DFT results

gas-phase dissociative electron attachment e⁻ + 4-FC6H4NH2 → C6H5FN⁻ (SMILES [NH]c1ccc(F)cc1) + H, parent molecule: 4-fluoroaniline
functional: CCSD(T)//ωB97X-D3(BJ)
remark: not checked against measurements
0 K thermochemical threshold energy: 2.20 eV

gas-phase ion-pair formation e⁻ + SnMe → Sn⁺ + CH3⁻ + e⁻
functional: r2SCAN-D4//ωB97X-D3(BJ)
remark: not checked against measurements
0 K thermochemical threshold energy: 9.49 eV

electron-attachment-induced dissociation of gaseous HF into F⁻ and a neutral hydrogen atom
functional: B2GP-PLYP-D3(BJ)//ωB97X-D3(BJ)
remark: not checked against measurements
0 K thermochemical threshold energy: 2.33 eV

capture of a free electron by vapor-phase BH(OH) with dissociation to BH⁻ + OH
functional: B2GP-PLYP-D3(BJ)//ωB97X-D3(BJ)
remark: not checked against measurements
0 K thermochemical threshold energy: 5.52 eV

CF₃C(O)OC(O)CF₂ + F⁻ channel of DEA to gaseous (CF₃CO)₂O, parent molecule: trifluoroacetic anhydride
functional: B2GP-PLYP-D3(BJ)//ωB97X-D3(BJ)
remark: not checked against measurements
0 K thermochemical threshold energy: 1.50 eV

TaCl₄ + H⁻ channel of DEA to gaseous TaHCl₄
functional: B2GP-PLYP-D3(BJ)//ωB97X-D3(BJ)
remark: not checked against measurements
0 K thermochemical threshold energy: 1.94 eV

the gas-phase dissociative ionization e⁻ + GeBrI2 → GeI2⁺ + Br + 2 e⁻
functional: CCSD(T)//ωB97X-D3(BJ)
remark: not checked against measurements
0 K thermochemical threshold energy: 10.53 eV

the gas-phase ion-pair formation e⁻ + SnF2 → SnF⁺ + F⁻ + e⁻
functional: r2SCAN-D4//ωB97X-D3(BJ)
remark: not checked against measurements
0 K thermochemical threshold energy: 9.31 eV

gas-phase reaction e + GeOCl → GeCl + O⁺ + 2e
functional: PBE0-D3(BJ)//ωB97X-D3(BJ)
remark: not checked against measurements
0 K thermochemical threshold energy: 17.81 eV

the gas-phase dissociative electron attachment e⁻ + ZrCpBr2 → ZrBr2⁻ + Cp
functional: r2SCAN-D4//ωB97X-D3(BJ)
remark: not checked against measurements; a ground state's spin is unsure
0 K thermochemical threshold energy: 3.39 eV

GeH₂ + F⁻ channel of DEA to gaseous GeH₂F
functional: PBE0-D3(BJ)//ωB97X-D3(BJ)
remark: not checked against measurements
0 K thermochemical threshold energy: 0.98 eV

the gas-phase ion-pair formation e⁻ + RuHF2 → RuHF⁺ + F⁻ + e⁻
functional: B2GP-PLYP-D3(BJ)//ωB97X-D3(BJ)
remark: not checked against measurements
0 K thermochemical threshold energy: 10.37 eV

reaction VOCl₂(g) + e⁻ → VOCl⁻(g) + Cl(g)
functional: CCSD(T)//ωB97X-D3(BJ)
remark: not checked against measurements; some of this molecule's thresholds have a large triples correction
0 K thermochemical threshold energy: 2.50 eV

gas-phase dissociative ionization e⁻ + ZnMe(CH2SiMe3) → Zn(CH2SiMe3)⁺ + CH3 + 2 e⁻
functional: ωB97M-V//ωB97X-D3(BJ)
remark: not checked against measurements
0 K thermochemical threshold energy: 10.07 eV

gas-phase dissociative ionization e⁻ + Zr(NH2)(NMe2) → Zr(NMe2) + NH2⁺ + 2 e⁻
functional: B2GP-PLYP-D3(BJ)//ωB97X-D3(BJ)
remark: not checked against measurements; a ground state's spin is unsure
0 K thermochemical threshold energy: 15.33 eV

gas-phase dissociative ionization e⁻ + Co(allyl)(CO)3 → Co(allyl)(CO)2 + CO⁺ + 2 e⁻
functional: r2SCAN-D4//ωB97X-D3(BJ)
remark: not checked against measurements
0 K thermochemical threshold energy: 15.18 eV

the gas-phase dissociative electron attachment e⁻ + CFClBr → CFCl + Br⁻
functional: ωB97M-V//ωB97X-D3(BJ)
remark: not checked against measurements
0 K thermochemical threshold energy: -1.50 eV

electron-impact ion-pair formation from gas-phase SnCl₃(OCH₂CF₃) yielding SnCl₃⁻ and rearranged OCH₂CF₃⁺
functional: r2SCAN-D4//ωB97X-D3(BJ)
remark: not checked against measurements
0 K thermochemical threshold energy: 6.87 eV

gas-phase dissociative ionization e⁻ + SiMe(OMe) → Si(OMe)⁺ + CH3 + 2 e⁻
functional: ωB97M-V//ωB97X-D3(BJ)
remark: not checked against measurements
0 K thermochemical threshold energy: 9.25 eV

the gas-phase dissociative electron attachment e⁻ + SiH2(PH3) → SiH2⁻ + PH3
functional: B2GP-PLYP-D3(BJ)//ωB97X-D3(BJ)
remark: not checked against measurements
0 K thermochemical threshold energy: 0.00 eV

the gas-phase ion-pair formation e⁻ + TiCl3(NC4H8) → TiCl3⁻ + NC4H8⁺ (rearranged) + e⁻, ligand: pyrrolidino
functional: r2SCAN-D4//ωB97X-D3(BJ)
remark: not checked against measurements
0 K thermochemical threshold energy: 6.73 eV

gas-phase dissociative ionization e⁻ + CuCp(SMe2) → CuCp⁺ + Me2S + 2 e⁻
functional: PBE0-D3(BJ)//ωB97X-D3(BJ)
remark: not checked against measurements
0 K thermochemical threshold energy: 9.12 eV

the gas-phase dissociative electron attachment e⁻ + tBuNHNH2 → NHtBu⁻ + NH2, parent molecule: tert-butylhydrazine
functional: r2SCAN-D4//ωB97X-D3(BJ)
remark: not checked against measurements
0 K thermochemical threshold energy: 1.75 eV

gas-phase dissociative ionization e⁻ + WOCl4(NCMe) → WCl4(NCMe) + O⁺ + 2 e⁻, NCMe: acetonitrile
functional: r2SCAN-D4//ωB97X-D3(BJ)
remark: not checked against measurements
0 K thermochemical threshold energy: 19.72 eV